r2SCAN run on Hf2AlC [P63/mmc, #194], on the lattice of Ta2AlC finished: elastic tensor component C33 = 404.7 GPa, elastic tensor component C44 = 158.2 GPa, Poisson's ratio (Voigt–Reuss–Hill average) = 0.256, polycrystalline longitudinal sound velocity = 6.178 km/s, transverse elastic wave velocity in the polycrystal = 3.536 km/s, Debye characteristic temperature from elastic data = 482.3 K
PBEsol run on Sr2NiPt3Si4 [P-4m2, #115] finished: elastic tensor component C33 = 177.4 GPa, elastic tensor component C44 = 61.21 GPa, Poisson's ratio (Voigt–Reuss–Hill average) = 0.343, polycrystalline longitudinal sound velocity = 4.553 km/s, transverse elastic wave velocity in the polycrystal = 2.227 km/s, Debye characteristic temperature from elastic data = 286.6 K